Y3Ru2Ga4 [C2/m] / r2SCAN / E_form: -0.62 eV/atom
CsV4Se8O24Cl [#79] / r2SCAN+U / E_form: -1.46 eV/atom
Mg6ZrBi [Amm2] / r2SCAN / E_form: -0.05 eV/atom
NbCoRuZn [F-43m] / r2SCAN / E_form: -0.23 eV/atom